MS0 predicts that NaAg3HfS4 (P-42m) (remark: doubtful: it includes the strain energy of another functional's geometry) has an energy per atom referenced to the P-43m atomic arrangement of 141.9 meV per atom. PBEsol predicts that ordered Hg0.25Zn0.75S (Amm2) (Imm2 order) has an energy per atom referenced to the P-43m atomic arrangement of 8.188 meV per atom.